Crystal & Space group & Theory & Shear modulus [GPa] & Young's modulus [GPa] \\
\hline
Ti2NbIn2N2 (titanium niobium indium nitride) & R3m & r2SCAN meta-GGA & 60 & 159 \\
La2(CN2)3 & C2/m & r2SCAN meta-GGA & 30 & 80 \\
Cs8Mg32Sb3As21 & P4mm & r2SCAN meta-GGA & 20 & 48 \\
Zn3V2O8 (trizinc divanadate) & P21/c & r2SCAN meta-GGA & 27 & 70 \\
TiTa5C2N & Cm & r2SCAN meta-GGA & 143 & 364 \\
Sr3Pd4H12 (strontium palladium hydride) & Im-3m & r2SCAN meta-GGA & 43 & 110 \\
Ca2Tb2Se5 (calcium terbium selenide) & P-3m1 & r2SCAN+rVV10 & 20 & 52 \\
SrZr(PO4)2 & P-1 & r2SCAN meta-GGA & 47 & 116 \\
hexagonal beta-cuprous thiocyanate & - & r2SCAN meta-GGA & 16 & 45 \\
Ba2HfOsO6 & Fm-3m & DFT (PBEsol) & 98 & 249 \\
CsLiSn2 & R-3m & r2SCAN+rVV10 & 15 & 37 \\
In8AsP7 & Pm & r2SCAN+rVV10 & 33 & 85 \\
intermetallic La2TaRu3 & R-3m & r2SCAN+rVV10 & 24 & 67 \\
Li7AlNb2O10 (lithium aluminum niobium oxide) & P-1 & r2SCAN meta-GGA & 68 & 168 \\
intermetallic TaW2Mo2 & R-3m & r2SCAN meta-GGA & 129 & 335 \\
Cr5S8 (chromium sulfide) & C2/m & r2SCAN meta-GGA & 31 & 78 \\
LiZn10GaGe8Se16S12 & C2 & r2SCAN+rVV10 & 23 & 59 \\
Cs2Rb6K6Si4Te3F24 & I4mm & r2SCAN meta-GGA & 8 & 20 \\
LuV2O6 (lutetium vanadium oxide) & P-1 & r2SCAN+U & 68 & 168 \\
TiNi8Rh3Pt5Zn2Al13 & P1 & r2SCAN meta-GGA & 48 & 132 \\
Pt3GaSi5 (platinum gallium silicide) & Imm2 & r2SCAN meta-GGA & 37 & 103 \\
Be13Sb (beryllium antimonide) & Fm-3c & r2SCAN meta-GGA & 80 & 190 \\
intermetallic GdNi3 & R-3m & r2SCAN meta-GGA & 59 & 154 \\
Zr19Te20 (zirconium telluride) & Pm & r2SCAN meta-GGA & 51 & 127 \\